Calculated properties

DFT-PBEsol run on NiAs-type NiTe (P63/mmc) finished: lowest zone-center optical phonon frequency (negative if imaginary) = 99.72 cm-1
DFT (LDA) run on SrAu5 (P6/mmm), +1.5% uniaxial strain along [0001] finished: lowest zone-center optical phonon frequency (negative if imaginary) = 42.42 cm-1
DFT-PBEsol run on Cs2AuCuO2 (C2/m) finished: lowest zone-center optical phonon frequency (negative if imaginary) = 30.45 cm-1
DFT-PBEsol run on cadmoselite (cadmium(II) selenide) finished: lowest zone-center optical phonon frequency (negative if imaginary) = 30.82 cm-1
DFT-PBEsol run on Ge3C (P6_3mc) finished: lowest zone-center optical phonon frequency (negative if imaginary) = 49.09 cm-1
LCBOP (force field) run on lonsdaleite (C) (P63/mmc), +2% biaxial strain in the (0001) plane finished: lowest zone-center optical phonon frequency (negative if imaginary) = 678.5 cm-1
PET-MAD-S 1.6+D3(BJ) (machine-learned potential) run on Zr3Si3N8 (R-3m) finished: lowest zone-center optical phonon frequency (negative if imaginary) = 146.2 cm-1
PET-MAD-S 1.6 (machine-learned potential) run on Na3BiSbCl9 (P3m1) finished: lowest zone-center optical phonon frequency (negative if imaginary) = -54.70 cm-1
DFT-r2SCAN run on Ta3Mo3N4 (P4mm) finished: lowest zone-center optical phonon frequency (negative if imaginary) = 74.07 cm-1
DFT-PBEsol run on Ga2AlPAs2 (P3m1), +1.5% biaxial strain in the (11-20) plane finished: lowest zone-center optical phonon frequency (negative if imaginary) = 56.41 cm-1
SevenNet-l3i5 (machine-learned potential) run on SrAu2As2 (P4/nmm) finished: lowest zone-center optical phonon frequency (negative if imaginary) = -36.39 cm-1
DFT-r2SCAN run on MoSSe, sheet, +1% biaxial strain in its plane finished: lowest zone-center optical phonon frequency (negative if imaginary) = 204.8 cm-1
DFT-PBEsol run on VH2 (Fm-3m), on the lattice of TiH2 finished: lowest zone-center optical phonon frequency (negative if imaginary) = 969.9 cm-1
GFN1-xTB (tight binding) run on Ga2AlP3 (P3m1), +1.2% biaxial strain in the (0001) plane finished: lowest zone-center optical phonon frequency (negative if imaginary) = 46.72 cm-1
PET-OMat-S (machine-learned potential) run on HfNbO4 (Pc) finished: lowest zone-center optical phonon frequency (negative if imaginary) = 123.9 cm-1
DFT-PBEsol run on Li3Ag2F5 (Immm) finished: lowest zone-center optical phonon frequency (negative if imaginary) = -96.07 cm-1
DFT-r2SCAN run on CsAuSe (Cmcm) finished: lowest zone-center optical phonon frequency (negative if imaginary) = 12.66 cm-1
DFT-PBEsol run on Sc2Pd3Al3 (P-4m2) finished: lowest zone-center optical phonon frequency (negative if imaginary) = 56.52 cm-1
DFT-PBE run on Pt3Te2, two-dimensional crystal finished: lowest zone-center optical phonon frequency (negative if imaginary) = -25.22 cm-1
SevenNet-0+D3(BJ) (machine-learned potential) run on HfPtS2Se2 (Pm), -3% uniaxial strain along [010] finished: lowest zone-center optical phonon frequency (negative if imaginary) = 42.89 cm-1
PBE+D3(BJ) run on tetragonal BiOI (P4/nmm), +1.6% biaxial strain in the (001) plane, other dimensions held finished: lowest zone-center optical phonon frequency (negative if imaginary) = 39.02 cm-1, one-third of the trace of the high-frequency dielectric tensor = 7.866, static refractive index n(0) averaged over directions = 2.805
DFT-PBEsol run on HfTeF2 (P4/mmm), +2% biaxial strain in the (001) plane finished: lowest zone-center optical phonon frequency (negative if imaginary) = -54.52 cm-1
PBE+D3(BJ) run on epsilon-InSe (P-6m2), +3% biaxial strain in the (0001) plane finished: lowest zone-center optical phonon frequency (negative if imaginary) = 21.72 cm-1
DFT-PBE run on MgGeTi2O6 (R3) finished: lowest zone-center optical phonon frequency (negative if imaginary) = 53.86 cm-1
DFT-PBEsol run on InWO3 (Pm-3m) finished: lowest zone-center optical phonon frequency (negative if imaginary) = 98.70 cm-1
DFT-PBEsol run on CSi5 (P-3m1) finished: lowest zone-center optical phonon frequency (negative if imaginary) = 52.19 cm-1
MACE-MPA-0 (machine-learned potential) run on MoPtSi (F-43m) finished: lowest zone-center optical phonon frequency (negative if imaginary) = 218.5 cm-1
DFT-PBE run on ordered NaTa0.5Nb0.5O3 (R3), -1.5% biaxial strain in the (0001) plane finished: lowest zone-center optical phonon frequency (negative if imaginary) = 95.08 cm-1
MACE-MPA-0 (machine-learned potential) run on Mg4As2O9 (P-3), P-3 order with 67% unlike pairs finished: lowest zone-center optical phonon frequency (negative if imaginary) = 61.84 cm-1
PBE+D3(BJ) run on HfZrS4 (P2/m), on the lattice of HfTiS4 finished: lowest zone-center optical phonon frequency (negative if imaginary) = 75.70 cm-1
DFT-PBEsol run on YTaO4 (yttrium orthotantalate) (I-4m2) finished: lowest zone-center optical phonon frequency (negative if imaginary) = 10.59 cm-1, one-third of the trace of the high-frequency dielectric tensor = 4.507, static refractive index n(0) averaged over directions = 2.123, Δn (n_e − n_o) = -0.115
MACE-MPA-0 (machine-learned potential) run on Ca2In2O5 (Ima2) finished: lowest zone-center optical phonon frequency (negative if imaginary) = -40.11 cm-1